Simulation summary

HfCu2Ga5 (I4/mmm)
functional: DFT-r2SCAN
bulk modulus: 112 GPa

elpasolite Cs2LiLaCl6
functional: r2SCAN+rVV10
bulk modulus: 25 GPa